Simulation summary

At the transition-state theory on optB88-vdW//r²SCAN+rVV10 level, the reaction [CHO2]* + Ru(tmm)(CO)3 → [CHO2]Ru(tmm)(CO)2* + CO (Ru(tmm)(CO)3 = tricarbonyl(trimethylenemethane)ruthenium) at a full inhibitor layer of HCOOH (bound by HCOOH + OH* → CHO2* + H2O; 4.1 per nm²), less one molecule per cell, on amorphous SiO2 film surface with an areal OH density of 4.1/nm² (supercell area 1.45 nm², p_gas = 10 Pa) (remark: not checked against measurements; an unconfirmed saddle; one patch of a glass that a learned potential made; the slab has a lower form; with estimated vibrations) shows a Arrhenius activation energy of the reaction from the adsorbed state (250 °C) of 1.58 eV, a log10 of the rate constant of the reaction from the adsorbed state in s⁻¹ (250 °C) of -3.3, a log10 of the reverse rate constant in s⁻¹ (250 °C) of 8.1 and a log10 of the reaction probability per collision (250 °C) of -14.8.